- clean Si(100)-p(2×2) with buckled dimers, band of the antisymmetric C-H stretch of CH3 bonded to Si (6 modes per cell) at the reacting site after the step SiMe3Cl → SiMe3* + Cl*, 1.2 nm² surface cell: DFT (PBEsol) (remark: not checked against measurements; the product may have lower forms) IIR per cell (E ⊥ surface) 6.2 km/mol
- (0001)-oriented β-Si₃N₄ with 6.0 NH₂ and 6.0 NH surface species per nm², band of the Si-N stretch of NH2 bonded to Si (mixed with the motion of the slab's own bonds; 2 modes per cell) at the reacting site before the step N-H* + Hf(MeCp)2Me(OMe) → N-Hf(MeCp)2(OMe)* + CH4, 1.5 nm² surface cell: DFT (PBEsol) (remark: not checked against measurements) IIR per cell (E ⊥ surface) 35 km/mol
- α-cristobalite SiO₂(101) slab bearing 4.9 single silanols (≡Si-OH) per square nanometer of surface, band of the bend of CH bonded to two C and Hf (mixed with the bend of OH bonded to Si; the 5th highest in wavenumber of 6 such; 3 modes per cell) at the reacting site after the step O-Hf(C5H5)(NMe2)2* → O-HfH(C5H5)(NMe2)* + MeN=CH2 (earlier: HfCp(NMe2)3 binds at O-H and loses NMe2 as HNMe2), 1.6 nm² surface cell: DFT (PBEsol) (remark: not checked against measurements; the product may have lower forms) IIR per cell (E ⊥ surface) 67 km/mol
- hydroxylated (1̄11) surface of monoclinic HfO₂ with 2.3 terminal OH/nm² and 2.3 bridging OH/nm², band of the bend of OH bonded to two Hf (the 3rd highest in wavenumber of 4 such; one mode per cell) at the reacting site after the step O-H* + WF6 → O-WF5* + HF, 1.3 nm² surface cell: DFT (PBEsol) (remark: not checked against measurements; the product may have lower forms; less sure, as it couples to atoms that were held) IIR per cell (E ⊥ surface) 16 km/mol
- hydroxyl-covered (0001) face of alpha-Al₂O₃ with 15.3 bridged OH groups/nm², band of the bend of OH bonded to two Al (the higher in wavenumber of 2 such; 2 modes per cell) at the reacting site after the step O-H* + HfCl4 → O-HfCl3* + HCl, 1.4 nm² surface cell: DFT (PBEsol) (remark: not checked against measurements; the product may have lower forms) IIR per cell (E ⊥ surface) 37 km/mol